According to MS1, the Ni4Ti (110) surface (I4/m, No. 87) (11.9 Å thick layer) has a DOS near E_F (about ±0.2 eV) of 1.174 states/eV per atom.